First-principles data

amorphous SiO2 with 4.1 OH per nm², HfCl4 adsorbed on a full inhibitor layer of methanesulfonic acid (bound by MeSO3H + OH* → CH3SO3* + H2O; 3.4 per nm²), 1.45 nm² cell, gas at 10 Pa by transition-state theory on rev-vdW-DF2//r²SCAN+rVV10 (remark: not checked against measurements; one patch of a glass that a learned potential made; the slab has a lower form; with estimated vibrations) => log10 of the equilibrium fractional coverage by the intact molecule at 250 °C, ignoring reactions -5.5
amorphous Si3N4 with 4.3 NH2 and 4.3 NH per nm², tetrakis(dimethylamido)hafnium adsorbed on a full inhibitor layer of benzotriazole (bound by benzotriazole + NH2* → C6H4N3* + NH3; 3.4 per nm²), 1.16 nm² cell, gas at 10 Pa by transition-state theory on HSE06-D3(BJ)//r²SCAN+rVV10 (remark: not checked against measurements; one patch of a glass that a learned potential made; the slab has a lower form; with estimated vibrations) => log10 of the equilibrium fractional coverage by the intact molecule at 250 °C, ignoring reactions -8.9